Computed values

vacant N site near the boundary between SiO2 and GaN(1-100), GaN side of interface 1, d = 0.5 Å, NN = 3 Ga + 1 Si / HISS (remark: one site in one model; shallow levels aren't counted; the defect moves or rebonds away from this site; includes a wider rearrangement of the stack; the carrier is trapped on other atoms nearby) / thermodynamically stable charge state for E_F at the GaN valence band maximum 3 e / stable defect charge state at E_F = E_C of GaN -1 e
vacant N site near the boundary between Si3N4 and GaN(1-100), at a depth of 3.5 Å in amorphous Si3N4 from interface 2, 3-fold coordinated by Si / HISS (remark: one site in one model; shallow levels aren't counted; the defect moves or rebonds away from this site) / thermodynamically stable charge state for E_F at the GaN valence band maximum 1 e / stable defect charge state at E_F = E_C of GaN -1 e
O vacancy with added H near the Al2O3/GaN(0001) interface, a-Al2O3/GaN(0001) Ga-face, interface 1, 2.7 Å into the a-Al2O3 / TASK (remark: one site in one model; shallow levels aren't counted; the passivant doesn't stay bonded at the defect; includes a wider rearrangement of the stack; its depth differs with its charge) / thermodynamically stable charge state for E_F at the GaN valence band maximum 3 e / stable defect charge state at E_F = E_C of GaN 1 e
an N vacancy with added H near the interface of HfO2 on GaN(0001), 1.5 Å into the GaN from interface 1, the Ga face, (0001), of GaN against HfO2 / HSE06 (remark: one site in one model; shallow levels aren't counted; the passivant doesn't stay bonded at the defect; includes a wider rearrangement of the stack; its depth differs with its charge) / thermodynamically stable charge state for E_F at the GaN valence band maximum 4 e / stable defect charge state at E_F = E_C of GaN 0.00 e
interface-adjacent H interstitial in the Al2SiO5/GaN(0001) heterostructure, interface 2: amorphous Al2SiO5 on the (000-1) N-terminated face of GaN, site 2.8 Å into the Al2SiO5, bonded to 1 O at q = +1, to 1 Al at q = -1 / HSE06 (remark: one site in one model; shallow levels aren't counted; its depth differs with its charge) / thermodynamically stable charge state for E_F at the GaN valence band maximum 1 e / stable defect charge state at E_F = E_C of GaN -1 e